DFT results

Compound	Symmetry	Case	Theory	Cell volume per atom [Å³ per atom]
tetragonal AgAl2CuS4	I-42m, no. 121	+1% biaxial strain in the (001) plane	DFT-PBEsol	19.4
orthorhombic AsP3Pd2Sr	Imm2, no. 44	-	DFT-r2SCAN	20.3